First-principles data

formula & space group & case & method & remark & result \\
\hline
bare Co(0001) surface & - & Cl atom (bonded to Mo, and to 2 Co of the surface) of intact adsorbed MoO2Cl2, surface concentration Γ = 1.19 nm⁻² & r2SCAN ΔSCF on r2SCAN+rVV10 geometries & its lab check passed, but had no case like this; partly dissociated, with a bond stretched by over 18%; at best metastable, as a reacted form is lower & binding energy E$_{b}$ of the chlorine 2p3/2 level with respect to the Fermi energy after calibration to one experimental line 198.70 eV \\
indium gallium oxide (amorphous, 3 In per 1 Ga) & - & O atom (bonded to 2 In and 1 Ga; to 3 In and 1 Ga without the defect; 2.69 Å from the defect) at interstitial H (charge -1; as H on metal; nearest metals In at 1.8 Å, In at 1.9 Å, Ga at 3.1 Å, In at 3.2 Å and In at 3.4 Å) & DFT-r2SCAN & such values missed their lab check; a learned potential made the glass; usually not the lowest form at this charge; includes a lasting rearrangement of the glass & NQCC C_Q for ¹⁷O -4.13 MHz; quadrupole asymmetry parameter η 0.82 \\
dissociation of C$_{2}$H$_{5}$* into C$_{2}$H$_{4}$* and H* on the Al-terminated θ-CuAl$_{2}$(001) surface precovered with 10.9 N atoms/nm² & - & supercell area of 1.46 nm² & RPBE//rev-vdW-DF2 & the surface itself rearranges; may include a further rebuilding of the surface & energy barrier for the surface reaction from the adsorbed initial state 1.65 eV; reverse E$_{a}$ relative to isolated adsorbed products 0.28 eV; ΔE$_{a}$,app (covered − clean), with gas-phase reference states 0.65 eV \\
the gas-phase dissociation InMe(iBu)⁻ → InMe⁻ + iBu & - & - & ωB97M-V//ωB97X-D3(BJ) & not checked against measurements & D(0 K) 2.18 eV \\
clean Si(100)-p(2×2) with buckled dimers & - & surface Si atom (bonded to 3 Si, and to P of the adsorbate; 0.5 Å below the adsorbate-free surface's top heavy atom) beside intact adsorbed PH3, surface concentration Γ = 0.85 nm⁻² & r2SCAN ΔSCF on r2SCAN+rVV10 geometries & its lab check passed, but had no case like this & BE(Si 2p3/2) relative to E$_{vac}$ of the surface prior to adsorption (single-line experimental calibration) 104.83 eV; Si 2p3/2 core-level shift with respect to the substrate line 0.59 eV; Si 2p3/2 XPS shift due to initial-state effects, measured from the substrate's own peak 0.46 eV; final-state contribution to the Si 2p3/2 core-level shift relative to the substrate peak 0.13 eV \\
neutral loss of AsH$_{3}$ on electron ionization of gaseous BCl$_{3}$(AsH$_{3}$) (products: BCl$_{3}$⁺ + AsH$_{3}$ + 2 e⁻) & - & - & B2GP-PLYP-D3(BJ)//ωB97X-D3(BJ) & not checked against measurements & reaction threshold energy from thermochemistry at 0 K 11.40 eV \\
amorphous 1:3:6 indium-gallium-zinc oxide & - & O atom (neighbours Ga at 1.84 Å (which has 4 O), Ga at 1.84 Å (4 O), Zn at 1.96 Å (3 O); 3.66 Å from the defect) at an O vacancy holding one H (charge 0; as H on metal; the missing O was bonded to 4 Zn; nearest metals Zn at 2.0 Å, Zn at 2.0 Å, Zn at 2.0 Å, Zn at 2.2 Å and Zn at 3.2 Å) & DFT-r2SCAN & a learned potential made the glass; it may ionize in a larger cell; this form is never the stable one in HSE06 & l = 0 component of the spin population in the atom's PAW augmentation sphere 0.005 electrons; p spin population ρ$_{p}$ inside the atom's PAW sphere 0.033 electrons \\
α-alumina & - & oxygen interstitial (O$_\text{i}$), M$_{tot}$ = 1 μ_B at q = +1, M$_{tot}$ = 0 μ_B at q = 0 & DFT-HSE06 & the carrier changes its orbital on the way; from an extrapolated curve; such barriers missed their lab check, and real ones can be far lower & classical barrier to hole trapping by the defect in charge state 0, from configuration-coordinate curves 0.03 eV \\
platinum cluster (n = 4) on a bare MgO(100) substrate & - & without surface reaction & r2SCAN+rVV10 & this method missed its lab check; the flat form isn't level & energy of the heaped or upright form less the flat-lying form -1.79 eV \\
Hg & Im-3m & r2SCAN structure & LAK + Boltzmann transport with a constant relaxation time & the same calculation in r2SCAN missed its lab check on Hall coefficients for a constant mean free path; the lattice has imaginary phonons at 295 K in one or more functionals & ordinary Hall coefficient for ω$_{cτ}$ ≪ 1 at 295 K (R$_{H}$ < 0 for electrons) -7.08 ×10⁻¹⁰ m³/C \\
the gas-phase reaction NiCl2 + H2 → NiHCl + HCl & - & - & CCSD(T)//PBE0-D3(BJ) & not checked against measurements; the program warned about an electronic state; a large T1 diagnostic & reaction enthalpy at 298 K 122.6 kJ/mol \\
CHOH adsorbed on Rh(211) precovered with 1.7 hfac per nm² & - & 1.78 nm² cell, hfac: hexafluoroacetylacetonate & rev-vdW-DF2 & this method missed its lab check on clean surfaces; an adsorbed state may be short-lived; the search may have missed a lower arrangement of the layer; the clean surface's cell may differ in width & weakening of adsorption relative to the clean surface (positive if weaker) 0.08 eV \\
a-InGaZnO$_{4}$ (cooling rate 3 K/ps) & - & O atom (bonded to 1 In, 2 Ga and 1 Zn; to 1 In, 1 Ga and 1 Zn without the defect; 3.55 Å from the defect) at an O vacancy (charge 0; the missing O was bonded to 1 In, 1 Ga and 2 Zn; nearest metals Zn at 1.4 Å, Zn at 1.7 Å, In at 2.3 Å, Ga at 2.7 Å and Ga at 3.1 Å) & HSE06 on r2SCAN geometries & such values missed their lab check; a learned potential made the glass; includes a lasting rearrangement of the glass & NQCC C_Q for ¹⁷O -2.60 MHz \\
Ru(tmm)(CO)$_{2}$* → Ru(CO)$_{2}$* + tmm* on the Ru(10-11) surface & - & tmm: trimethylenemethane & harmonic transition-state theory on rev-vdW-DF2 & this method missed its lab check on barriers & log10 k$_{fwd}$ (s⁻¹) at 200 °C 6.2; log10 k$_{fwd}$ (s⁻¹) at 300 °C 7.6; log10 k$_{fwd}$ (s⁻¹) at 400 °C 8.7; log10 of the site-normalized backward rate constant in s⁻¹ at unit coverages, 300 °C 3.6 \\
gas-phase reaction Hf(OEt)4 + H2S → Hf(OEt)3(SH) + EtOH & - & - & CCSD(T)//PBE0-D3(BJ) & not checked against measurements & reaction enthalpy at 298 K 39.4 kJ/mol \\
gas-phase reaction TeCl(NEt2) → TeCl + NEt2 & - & - & r2SCAN-D4//PBE0-D3(BJ) & not checked against measurements; spin-orbit coupling is treated only roughly & BDE at 298 K 174.0 kJ/mol \\